Simulation summary

compound; space group; functional; result; experimental value
In2TeS4; I4/m, no. 87; r²SCAN; "ρ_calc 4.31 g/cc; energy above the lowest-energy combination of other phases 47 meV per atom; cohesive energy per atom 3.20 eV per atom"; -
Rb2SnI6; Fm-3m; r²SCAN; "ρ_calc 4.36 g/cc; energy above the lowest-energy combination of other phases 10 meV per atom; cohesive energy per atom 2.38 eV per atom"; -
La3Ni2Ga3; Cmcm, no. 63; r²SCAN; "ρ_calc 6.97 g/cc; energy above the lowest-energy combination of other phases 63 meV per atom; cohesive energy per atom 4.27 eV per atom; density of states at the Fermi level 0.74 per eV per atom"; -
HfRhZn; Cmcm, no. 63; r²SCAN+rVV10; "ρ_calc 11.78 g/cc; energy above the lowest-energy combination of other phases -28 meV per atom; cohesive energy per atom 5.47 eV per atom; density of states at the Fermi level 0.42 per eV per atom"; -
Hg3ZrS2Cl6; P21/c, no. 14; r²SCAN+rVV10; "ρ_calc 5.18 g/cc; energy above the lowest-energy combination of other phases -33 meV per atom; cohesive energy per atom 3.11 eV per atom"; Hg3ZrS2Cl6 (monoclinic): density 5.13 g/cm³ (X-ray density)
MnTa2O6; P42/mnm, no. 136; r²SCAN; "ρ_calc 8.05 g/cc; energy above the lowest-energy combination of other phases 8 meV per atom; cohesive energy per atom 6.91 eV per atom"; MnTa2O6 (manganotantalite, Pbcn): density 8.003 g/cm³ (given as specific gravity)
La2Ga2Si3; C2/m, no. 12; r²SCAN; "ρ_calc 5.20 g/cc; energy above the lowest-energy combination of other phases 138 meV per atom; cohesive energy per atom 4.49 eV per atom; density of states at the Fermi level 0.45 per eV per atom"; -
Sc3Tc; P63/mmc, no. 194; r²SCAN; "ρ_calc 4.84 g/cc; energy above the lowest-energy combination of other phases 138 meV per atom; cohesive energy per atom 4.63 eV per atom; density of states at the Fermi level 0.63 per eV per atom"; -
Pr5Os2Ag; I4/mcm, no. 140; r²SCAN; "ρ_calc 8.93 g/cc; energy above the lowest-energy combination of other phases 9 meV per atom; density of states at the Fermi level 0.91 per eV per atom"; -
Cu2BeGeTe4; I-4, no. 82; r²SCAN; "ρ_calc 5.82 g/cc; energy above the lowest-energy combination of other phases 9 meV per atom; cohesive energy per atom 3.27 eV per atom"; -
AgCuZnSiTe4; I-4, no. 82; r²SCAN; "ρ_calc 5.70 g/cc; energy above the lowest-energy combination of other phases 26 meV per atom; cohesive energy per atom 2.96 eV per atom"; -
CaLu2O4; Pnma, no. 62; r²SCAN; "ρ_calc 8.20 g/cc; energy above the lowest-energy combination of other phases 32 meV per atom; cohesive energy per atom 6.80 eV per atom"; density 8.09 g/cm³ (CaFe2O4 type, single crystal, X-ray diffraction)